DFT results

[DFT (r2SCAN)] Al₃Ga₅As₈ in No. 160, Si_Al (site 2 of 3), 1 in 9: ΔE_sub = 2.20 eV
[DFT (LDA)] Pb₂SeS in No. 123, Cl_Se, under +0.75% of biaxial strain in the (001) plane, 1 in 8 (remark: doubtful: it includes the strain energy of another functional's geometry): ΔE_sub = -0.51 eV
[SevenNet-l3i5 (machine-learned potential)] Al₆AgCa in No. 123, Ge_Al (4-fold site), 1 in 24: ΔE_sub = 0.24 eV
[MACE-MPA-0 (machine-learned potential)] Zn₆MgSe₅Te₂ in No. 160, Sb_Zn (site 2 of 6), 1 in 18: ΔE_sub = 1.89 eV
[hybrid DFT (HSE06)] Sn₂GaPtBa in No. 107, Eu_Ba, 1 in 5: ΔE_sub = 0.19 eV
[hybrid DFT (HSE06)] PbPdTh in No. 216, Pt_Pd, 1 in 8 (remark: doubtful: it includes the strain energy of another functional's geometry): ΔE_sub = -0.55 eV
[DFT (r2SCAN)] MnFeSi2 in P4/mmm, Zn substituting for Fe, 1 in 8: ΔE_sub = 1.75 eV
[DFT (PBEsol)] Mo₅Nb₂Ti in No. 139, vanadium substituting for Ti, 1 in 4: ΔE_sub = 0.12 eV
[r2SCAN+rVV10] Pt3Si in Pnma, Cu substituting for Pt (site 2 of 2), 1 in 24 (remark: doubtful: it includes the strain energy of another functional's geometry): ΔE_sub = 0.46 eV
[r2SCAN+rVV10] Nb₅Si₃ in No. 193, Sb_Nb (8-fold site), 1 in 20: ΔE_sub = 3.70 eV
[r2SCAN+rVV10+SOC] CdPSe₂S, Br_Se in a sheet, 1 in 12 (remark: doubtful: it includes the strain energy of another functional's geometry): ΔE_sub = 0.29 eV
[MACE-MPA-0 (machine-learned potential)] keithconnite (Pd₂₀Te₇), Br_Te (12-fold site), 1 in 14: ΔE_sub = 1.61 eV
[hybrid DFT (HSE06)] GaBiTeO₆ in No. 149, Ge_Ga, 1 in 6 (remark: doubtful: it includes the strain energy of another functional's geometry): ΔE_sub = 2.62 eV
[DFT (r2SCAN)] Sc₄AsSe₃ in No. 139, Sb_As, 1 in 4: ΔE_sub = 1.37 eV
[DFT (PBEsol)] GaIn₅P₄As₂ in No. 115, Mg_In (next to 2 As and 2 P), 1 in 10: ΔE_sub = 0.09 eV
[OFR2] AlB2-type ZrB₂, La_Zr, 1 in 8: ΔE_sub = 3.69 eV